Computed values

| formula | space group | system | functional | density of states within about 0.2 eV of the Fermi level [states/eV per atom] |
|---|---|---|---|---|
| Au6Ag2Ge (010) | Cmmm | slab thickness = 21.1 Å | GGA-PBEsol | 0.373 |
| Ca2Mg2Cu | R-3m | (11-20) surface, 5.2 Å film | GGA-PBEsol | 0.786 |
| Ba2Sr3Pd | Immm | - | r2SCAN+SOC | 0.898 |
| Li3In2 (10-11) | R-3m | slab thickness = 7.8 Å | GGA-PBEsol | 0.424 |
| ordered Mg0.5Zn0.5HfPt2 (10-10) | R-3m | slab thickness = 6.5 Å | HISS | 0.338 |
| RuIr8 | - | (110) film, about 12 Å thick ({100} on the underlying cubic axes), with Au for the outermost Ir | HSE | 0.750 |
| Hf4CuP (101) | P4/mcc | slab thickness = 8.1 Å | r2SCAN+SOC | 0.805 |
| BaPt2Al2 (100) | P4/nmm | slab thickness = 4.4 Å | r2SCAN+SOC | 0.389 |